| Compound | Case | Theory | Remark | E$_{B}$(F 1s) (adsorbate-free surface E$_{vac}$ = 0, calibrated to one experimental line) [eV] |
|---|---|---|---|---|
| Si0.5Ge0.5(100)-(2×1), with one Cl on each dimer atom | F atom (bonded to Si of the surface) of reacted NF3 (split into FN (on Ge and Si), F (on Si) and F (on Ge)), coverage 0.82 per nm² | HSE06 ΔSCF on r2SCAN+rVV10 geometries | one random arrangement of the alloy; other products may be lower | 691.49 |
| bare w-ZnO(10$\bar{1}$0) | F atom (bonded to 2 Zn of the surface) of reacted NF3 (split into FN (on O) and 2 × F (on Zn)), adsorbate coverage of 0.75 per nm² | r2SCAN ΔSCF on r2SCAN+rVV10 geometries | its lab check passed, but had no case like this; other products may be lower | 688.95 |